Calculated properties

Formula; Theory; Nearest-neighbor C distance at the lowest-energy site [Å]; Height h at the preferred adsorption site, above the top atom of the clean surface [Å]; Bader charge at the preferred adsorption site [e]; Absolute value of the Hirshfeld-projected spin moment on the adatom, most stable site [μ_B]
a single Ti adatom on graphene under 3% of biaxial tension; r²SCAN+rVV10; 2.33; 1.79; 1.01; 2.40
lone H ad-atom directly on TiC(100), with no layer in between; r²SCAN+rVV10; 1.12; 1.18; 0.00; 0.00